[DFT-HSE06] molybdenum tungsten osmium telluride MoW3Os2Te8 [#1]: average nearest-neighbor distance around W (CN = 9) = 2.736 Å
[DFT-r2SCAN] molybdenum tungsten iron sulfide MoW2FeS4 [#2]: average nearest-neighbor distance around W (CN = 9) = 2.564 Å